Cu3Au-type Pt₃V was studied in DFT (r2SCAN), where its bulk modulus K equals 251 GPa. Within DFT-PBE, HgSe (mercury(II) selenide) (space group F-43m, cubic) (on the lattice of HgS) is found to have a bulk modulus K of 79 GPa. In experiments on unstrained HgSe (zincblende, F-43m), the bulk modulus is 51.7 GPa. Within DFT (LDA), GaAlPBi (space group Pmm2) is found to have a bulk modulus K of 61 GPa. ZrAs (space group Fm-3m) was studied in DFT (LDA), where its bulk modulus K equals 136 GPa. Sn5S9Se (space group P3m1) was studied in MACE-MPA-0+D3(BJ) (machine-learned potential), where its bulk modulus K equals 41 GPa. Within MACE-MPA-0+D3(BJ) (machine-learned potential), PtLi₂H₄ (space group I4/mmm, tetragonal) is found to have a bulk modulus K of 38 GPa. Within MACE-MPA-0 (machine-learned potential), CuCdCl₄ (space group I-4, tetragonal) is found to have a bulk modulus K of 8 GPa. Within DFT-PBE, OsRhAl2 (space group Fm-3m) is found to have a bulk modulus K of 220 GPa. Within PET-OMat-S (machine-learned potential), Ni₂Pt₄Ge₃ (space group Amm2, orthorhombic) is found to have a bulk modulus K of 172 GPa. YAg₂Te₂F (space group Cmmm, orthorhombic) was studied in PET-MAD-S 1.6 (machine-learned potential), where its bulk modulus K equals 47 GPa. ordered Ga₀.₁₂₅Sc₀.₈₇₅N (space group Pmm2, orthorhombic) was studied in SevenNet-0 (machine-learned potential), where its bulk modulus K equals 145 GPa. fcc copper was studied in DFT (r2SCAN), where its bulk modulus K equals 164 GPa. As measured, it has a bulk modulus of 137 GPa (fcc). Within PET-OMat-S (machine-learned potential), Zn₃MnSeTe₃ (space group Amm2, orthorhombic) is found to have a bulk modulus K of 44 GPa. WSnO₅ (space group Pm, monoclinic) was studied in PET-OMat-S (machine-learned potential), where its bulk modulus K equals 118 GPa. Within GFN1-xTB (tight binding), In3PAs2 (space group I-4m2) is found to have a bulk modulus K of 57 GPa. Within DFT-PBEsol, simple cubic elemental bismuth is found to have a bulk modulus K of 54 GPa. In the lab, Bi (trigonal, R-3m) shows a bulk modulus of 32.7 GPa (single crystal, 295 K, Reuss value from single-crystal elastic constants). GaSr2VO6 (space group P4/mmm) was studied in PET-MAD-S 1.6 (machine-learned potential), where its bulk modulus K equals 171 GPa. Within PET-OMAD-S (machine-learned potential), Zn₃CdSSe₃ (space group R3m, rhombohedral) is found to have a bulk modulus K of 62 GPa. Within DFT-PBE, Sn₂CuAu (space group P-3m1, trigonal) is found to have a bulk modulus K of 76 GPa. Within MEAM (force field), body-centered cubic iridium (remark: doubtful: the cell is unstable against strain in DFT) is found to have a bulk modulus K of 261 GPa. In the lab, Ir (fcc, Fm-3m) shows a bulk modulus of 341 GPa (300 K, neon pressure medium, to 70 GPa, XRD compression). CuGaS₂ (copper thiogallate) (space group P6₃/mmc, hexagonal) was studied in DFT-PBEsol, where its bulk modulus K equals 77 GPa. In the lab, CuGaS2 (chalcopyrite, I-42d) shows a bulk modulus of 96 GPa. Within SevenNet-0 (machine-learned potential), ZrGeSi2O8 (space group Pm) is found to have a bulk modulus K of 238 GPa. Fe6PtNi (space group P4/mmm) was studied in EAM (force field) (remark: doubtful: it relaxed to a cell whose proportions differ from the given one's by over 8%), where its bulk modulus K equals 193 GPa. La2MnAlO6 (space group P4/mmm) was studied in PET-OMat-S (machine-learned potential), where its bulk modulus K equals 164 GPa.